DFT results

We ran r2SCAN on BaAg2Ge2(101) surface (I4/mmm, no. 139) (Ag termination above Ge) and found that its work function Φ is 4.61 eV.
When the (111) surface of BiAlS2 (C2/c) (ending in 2 S over Bi) is calculated with r2SCAN, the work function Φ is 4.46 eV.